DFT results

crystal; symmetry; functional; B_0 [GPa]
Cu1 Ni1 Sb1 Sn1; Pmma, #51; DFT (r2SCAN); 104
C1 Si3 Ti5; P63/mcm, #193; DFT (PBEsol); 165
Sc2ZrCo; Cmcm; DFT (r2SCAN); 78
Al24 Ti7 W1; P4/mmm, #123; DFT (r2SCAN); 121